compound; space group; system; method; remark; result
Ru; P6₃/mmc, No. 194; interstitial-interstitial B–H complex, 96-site supercell, 5.15 Å apart, sharing no host neighbours, B beside 6 Ru, H beside 6 Ru; PBEsol on rescaled r²SCAN geometries; not checked against measurements; pair binding energy (positive when binding is favorable) -0.007 eV
Cu; Fm3̄m, No. 225; Mn_Cu–S_Cu defect pair, 108-site supercell, 3.60 Å apart, on lattice sites 3.57 Å apart, sharing 4 host neighbours; PBEsol on rescaled r²SCAN geometries; the same calculation in r2SCAN missed its lab check on indium's pairs in Cu and Ag; pair binding energy (positive when binding is favorable) -0.041 eV
lone Cs atom on a free-standing graphene sheet with a 555777-type double vacancy; -; -; rev-vdW-DF2 on r²SCAN+rVV10 geometries; the same calculation in r2SCAN+rVV10 missed its lab check; "E_ads at the most favorable site, referenced to the isolated atom, positive for binding 2.61 eV; ETS − E_free atom for penetration through the sheet 11.39 eV; energy of the lowest-energy site referenced to the adatom on the pristine sheet -1.08 eV; energy difference between the penetration transition state and an adatom on the pristine sheet, positive if the transition state is higher 12.92 eV"
Mo; Im3̄m, No. 229; pair of substitutional chlorine (replacing molybdenum) and interstitial nitrogen atoms, 108-site supercell, 2.41 Å apart, sharing no host neighbours, N beside 5 Mo; RPBE on rescaled r²SCAN geometries; "not checked against measurements; the interaction reaches far, so further shells and periodic images may matter"; pair binding energy (positive when binding is favorable) 1.101 eV
Ta/1T-SnS₂ monolayer with one upper-face S monovacancy (one Ta atom, no substrate); -; -; rev-vdW-DF2 on r²SCAN+rVV10 geometries; "the same calculation in r2SCAN+rVV10 missed its lab check; may not be converged; at its deepest site the atom has taken the place of one Sn, which it pushed off"; "E_ads at the most favorable site, referenced to the isolated atom, positive for binding 9.49 eV; energy of the lowest-energy site referenced to the adatom on the pristine sheet -2.07 eV"
single Sc atom on free-standing monolayer 1H-WS₂ with one S of the top layer substituted by O; -; -; RPBE on r²SCAN+rVV10 geometries; the same calculation in r2SCAN+rVV10 missed its lab check; "E_ads at the most favorable site, referenced to the isolated atom, positive for binding 2.24 eV; ETS − E_free atom for penetration through the sheet 2.41 eV; energy of the lowest-energy site referenced to the adatom on the pristine sheet -1.06 eV; energy difference between the penetration transition state and an adatom on the pristine sheet, positive if the transition state is higher 3.59 eV"
single Ti atom on free-standing 1L 1H-MoS₂ with one S vacancy in the upper face at ε = +2% (biaxial tension); -; -; rev-vdW-DF2 on r²SCAN+rVV10 geometries; the same calculation in r2SCAN+rVV10 missed its lab check; "E_ads at the most favorable site, referenced to the isolated atom, positive for binding 5.67 eV; ETS − E_free atom for penetration through the sheet -1.94 eV; energy of the lowest-energy site referenced to the adatom on the pristine sheet -2.93 eV; energy difference between the penetration transition state and an adatom on the pristine sheet, positive if the transition state is higher 0.80 eV"
one Ga atom on free-standing monolayer 1H-MoSe2 with one Mo vacancy; -; -; RPBE on r²SCAN+rVV10 geometries; the same calculation in r2SCAN+rVV10 missed its lab check; "E_ads at the most favorable site, referenced to the isolated atom, positive for binding 3.93 eV; energy of the lowest-energy site referenced to the adatom on the pristine sheet -3.35 eV"
Y adatom on free-standing graphene with a F-passivated six-atom pore (one ring missing), one F on each of the 6 rim atoms; -; -; RPBE on r²SCAN+rVV10 geometries; "the same calculation in r2SCAN+rVV10 missed its lab check; a lower state that displaces an atom of the sheet isn't counted"; "E_ads at the most favorable site, referenced to the isolated atom, positive for binding 1.51 eV; energy of the lowest-energy site referenced to the adatom on the pristine sheet -0.56 eV"
single Sc atom on freestanding 1H-MoSe₂ monolayer with two adjacent Se column vacancies (four Se atoms missing); -; -; HSE06+rVV10 on r²SCAN+rVV10 geometries; the same calculation in r2SCAN+rVV10 missed its lab check; "E_ads at the most favorable site, referenced to the isolated atom, positive for binding 5.75 eV; ETS − E_free atom for penetration through the sheet -4.70 eV; energy of the lowest-energy site referenced to the adatom on the pristine sheet -4.15 eV; energy difference between the penetration transition state and an adatom on the pristine sheet, positive if the transition state is higher -3.09 eV"
Rh; Fm3̄m, No. 225; interstitial-interstitial C–O complex, 108-site supercell, 2.24 Å apart, sharing 3 host neighbours, C beside 6 Rh, O beside 4 Rh; RPBE on rescaled r²SCAN geometries; "not checked against measurements; may not be converged with the cell's size"; pair binding energy (positive when binding is favorable) -1.307 eV
one Br atom on free-standing monolayer h-BN, four-atom hole around one B (that B and its three neighbours removed); -; -; RPBE-D3(0) on r²SCAN+rVV10 geometries; barely checked against measurements; "adsorption energy E_ads at the most favourable site (referenced to the free atom, positive means bound) 1.38 eV; ΔE relative to ½ Br₂, deepest site -0.26 eV; energy of the deepest site relative to adsorption on the pristine sheet -0.90 eV"
one K atom on free-standing 1H-MoS₂ single layer with one column of S (upper and lower) substituted by O; -; -; rev-vdW-DF2 on r²SCAN+rVV10 geometries; the same calculation in r2SCAN+rVV10 missed its lab check; "E_ads at the most favorable site, referenced to the isolated atom, positive for binding 2.05 eV; ETS − E_free atom for penetration through the sheet 7.21 eV; energy of the lowest-energy site referenced to the adatom on the pristine sheet -0.44 eV; energy difference between the penetration transition state and an adatom on the pristine sheet, positive if the transition state is higher 8.82 eV"
NiSi; Pnma, No. 62; H_i-O_Ni defect pair (O off-center), MnP type structure, 96-site supercell, 2.32 Å apart, sharing no host neighbours, H beside 2 Ni and 1 Si, O beside 3 Si; RPBE on rescaled r²SCAN geometries; "not checked against measurements; may include binding to the vacancy beside O"; pair binding energy (positive when binding is favorable) 0.319 eV
single Cr atom on free-standing 1L 1H-MoS₂ with one S vacancy in the upper face at ε = +6% (biaxial tension); -; -; r²SCAN+rVV10; this method missed its lab check; "E_ads at the most favorable site, referenced to the isolated atom, positive for binding 3.22 eV; ETS − E_free atom for penetration through the sheet -2.32 eV; formation energy at the most stable site, referenced to bulk Cr 0.53 eV; energy of the penetration transition state referenced to bulk Cr 1.43 eV; energy of the lowest-energy site referenced to the adatom on the pristine sheet -1.03 eV; energy difference between the penetration transition state and an adatom on the pristine sheet, positive if the transition state is higher -0.12 eV"
single Y atom on free-standing monolayer 1H-MoTe₂ with one Te of the top layer substituted by O; -; -; RPBE on r²SCAN+rVV10 geometries; "the same calculation in r2SCAN+rVV10 missed its lab check; at its deepest site the atom has taken the place of one Mo, which it pushed off"; "E_ads at the most favorable site, referenced to the isolated atom, positive for binding 3.35 eV; energy of the lowest-energy site referenced to the adatom on the pristine sheet -2.04 eV"
one Cl atom on free-standing graphene with one O_4V_2 centre (a divacancy whose 4 rim atoms are O); -; -; r²SCAN+rVV10; barely checked against measurements; "adsorption energy E_ads at the most favourable site (referenced to the free atom, positive means bound) 1.70 eV; ΔE relative to ½ Cl₂, deepest site -0.41 eV; energy of the deepest site relative to adsorption on the pristine sheet -0.81 eV"
Co; Fm-3m; C-C pair (interstitial C), 108-site supercell, 4.33 Å apart, sharing no host neighbours, each C beside 6 Co; PBEsol on rescaled r²SCAN geometries; not checked against measurements; pair binding energy (positive when binding is favorable) -0.041 eV
single N atom on free-standing 1H-MoS₂ (monolayer), two S vacancies, one per face, at the shortest possible distance; -; -; rev-vdW-DF2 on r²SCAN+rVV10 geometries; barely checked against measurements; "adsorption energy E_ads at the most favourable site (referenced to the free atom, positive means bound) 6.84 eV; ΔE relative to ½ N₂, deepest site -1.73 eV; energy of the deepest site relative to adsorption on the pristine sheet -5.40 eV"
Al; Fm-3m; N-S pair (interstitial N and S off-centre on a vacant Al site), 108-site supercell, 3.49 Å apart, sharing 1 host neighbour, N beside 4 Al, S beside 3 Al; RPBE on rescaled r²SCAN geometries; "not checked against measurements; may include binding to the vacancy beside S"; pair binding energy (positive when binding is favorable) 0.139 eV
Re single atom on pristine 1T-phase PtS₂ monolayer, free-standing; -; -; rev-vdW-DF2 on r²SCAN+rVV10 geometries; "the same calculation in r2SCAN+rVV10 missed its lab check; may not be converged; at its deepest site the atom has taken the place of one Pt, which it pushed off"; E_ads at the most favorable site, referenced to the isolated atom, positive for binding 5.26 eV
single Li atom on free-standing 1L 1H-MoS₂ with one S vacancy in the upper face at ε = +6% (biaxial tension); -; -; rev-vdW-DF2 on r²SCAN+rVV10 geometries; the same calculation in r2SCAN+rVV10 missed its lab check; "E_ads at the most favorable site, referenced to the isolated atom, positive for binding 3.08 eV; ETS − E_free atom for penetration through the sheet -0.77 eV; energy of the lowest-energy site referenced to the adatom on the pristine sheet -0.53 eV; energy difference between the penetration transition state and an adatom on the pristine sheet, positive if the transition state is higher 1.78 eV"
one Pb atom on free-standing monolayer GaS with one S vacancy in the upper face; -; -; RPBE on r²SCAN+rVV10 geometries; the same calculation in r2SCAN+rVV10 missed its lab check; "E_ads at the most favorable site, referenced to the isolated atom, positive for binding 1.52 eV; ETS − E_free atom for penetration through the sheet 1.17 eV; energy of the lowest-energy site referenced to the adatom on the pristine sheet -1.19 eV; energy difference between the penetration transition state and an adatom on the pristine sheet, positive if the transition state is higher 1.49 eV"
NiAl; Pm-3m; C-O pair (C off-centre on a vacant Ni site and O off-centre on a vacant Ni site), CsCl type structure, 108-site supercell, 2.79 Å apart, on lattice sites 4.05 Å apart, sharing 2 host neighbours, C beside 1 Ni and 4 Al, O beside 4 Al and 1 Ni; RPBE on rescaled r²SCAN geometries; "not checked against measurements; the lone C has another site of nearly the same energy; may include binding to the vacancies beside the guests"; pair binding energy (positive when binding is favorable) 0.399 eV
one silicon atom on free-standing single-layer hexagonal BN containing a single boron vacancy; -; -; HSE06-D3(BJ) on r²SCAN+rVV10 geometries; barely checked against measurements; "adsorption energy E_ads at the most favourable site (referenced to the free atom, positive means bound) 12.18 eV; energy of the deepest site relative to adsorption on the pristine sheet -11.40 eV"
one Zr atom on suspended single-layer 1T-ZrS₂ with a closest-spaced pair of V_S, one per face; -; -; rev-vdW-DF2 on r²SCAN+rVV10 geometries; "the same calculation in r2SCAN+rVV10 missed its lab check; the empty opening is metastable"; "E_ads at the most favorable site, referenced to the isolated atom, positive for binding 6.73 eV; ETS − E_free atom for penetration through the sheet -4.46 eV; energy of the lowest-energy site referenced to the adatom on the pristine sheet -0.76 eV; energy difference between the penetration transition state and an adatom on the pristine sheet, positive if the transition state is higher 1.50 eV"
lone zirconium adatom on suspended monolayer 1H-MoSe₂ with one Mo vacancy and its entire first Se coordination shell of six atoms also vacant; -; -; HSE06+rVV10 on r²SCAN+rVV10 geometries; "the same calculation in r2SCAN+rVV10 missed its lab check; includes a lasting relaxation of the sheet; the empty opening is metastable"; "E_ads at the most favorable site, referenced to the isolated atom, positive for binding 9.50 eV; ETS − E_free atom for penetration through the sheet -8.65 eV; energy of the lowest-energy site referenced to the adatom on the pristine sheet -6.92 eV; energy difference between the penetration transition state and an adatom on the pristine sheet, positive if the transition state is higher -6.07 eV"
CuAl₂; I4/mcm, No. 140; pair of substitutional manganese (replacing copper) and interstitial nitrogen atoms, θ phase structure, 96-site supercell, 2.98 Å apart, sharing 2 host neighbours, N beside 4 Al; RPBE on rescaled r²SCAN geometries; "not checked against measurements; the functionals find different magnetic states; may not be converged with the k-mesh"; pair binding energy (positive when binding is favorable) -0.090 eV
one Cs atom on free-standing monolayer 1H-MoS2 with O in place of both S atoms of one column; -; -; HSE06+rVV10 on r²SCAN+rVV10 geometries; the same calculation in r2SCAN+rVV10 missed its lab check; "E_ads at the most favorable site, referenced to the isolated atom, positive for binding 2.66 eV; ETS − E_free atom for penetration through the sheet 8.83 eV; energy of the lowest-energy site referenced to the adatom on the pristine sheet -0.49 eV; energy difference between the penetration transition state and an adatom on the pristine sheet, positive if the transition state is higher 11.00 eV"
V adatom on a free-standing GaS monolayer containing a single top-layer S vacancy; -; -; HSE06+rVV10 on r²SCAN+rVV10 geometries; the same calculation in r2SCAN+rVV10 missed its lab check; "E_ads at the most favorable site, referenced to the isolated atom, positive for binding 3.53 eV; ETS − E_free atom for penetration through the sheet -0.95 eV; energy of the lowest-energy site referenced to the adatom on the pristine sheet -2.34 eV; energy difference between the penetration transition state and an adatom on the pristine sheet, positive if the transition state is higher 0.23 eV"
Sc single atom on pristine 1T-phase HfS₂ monolayer, free-standing; -; -; HSE06+rVV10 on r²SCAN+rVV10 geometries; "the same calculation in r2SCAN+rVV10 missed its lab check; may not be converged"; "E_ads at the most favorable site, referenced to the isolated atom, positive for binding 3.83 eV; ETS − E_free atom for penetration through the sheet -0.57 eV"
lone chromium (Cr) atom on free-standing pristine monolayer 1H-WSe₂, lattice stretched 4% in both in-plane directions; -; -; rev-vdW-DF2 on r²SCAN+rVV10 geometries; the same calculation in r2SCAN+rVV10 missed its lab check; E_ads at the most favorable site, referenced to the isolated atom, positive for binding 1.76 eV